r2SCAN ΔSCF on r2SCAN+rVV10 geometries run on hydroxylated m-HfO2(-111) slab with 2.3 singly coordinated and 2.3 bridge-bonded OH groups per nm² of surface, surface Hf atom (bonded to 6 O and H, and to C of the adsorbate; 1.8 Å below the adsorbate-free surface's top heavy atom) beside the adsorbed product of the step O-H* + Hf(MeCp)2Me(OMe) → O-Hf(MeCp)Me(OMe)* + MeCpH, coverage = 0.76/nm2 (remark: its lab check passed, but had no case like this; the product may have lower forms; less sure for a transition metal in a compound) finished: binding energy offset of the hafnium 4f7/2 photoemission peak from the substrate's own peak = 0.14 eV, Hf 4f7/2 initial-state shift vs. the substrate line = 0.13 eV, final-state contribution to the Hf 4f7/2 core-level shift relative to the substrate peak = 0.01 eV
HSE06 ΔSCF on r2SCAN+rVV10 geometries run on α-cristobalite SiO2(101) with 4.9 Q³ silanols/nm², Hf atom (in Cl2HfO; bonded to O and 2 Cl, and to 2 O of the surface) of the adsorbed product of the step O-HfCl3* + O → O-HfOCl2* + Cl (earlier: HfCl4 binds at O-H and loses Cl as HCl), coverage = 0.61/nm2 (remark: not checked against measurements; the product may have lower forms; less sure, as electrons probably drifted into a level that the hole pulls down; less sure for a transition metal in a compound) finished: shift in Hf 4f7/2 core ionisation energy relative to hafnium attached to 4 Cl in HfCl4 gas = -1.12 eV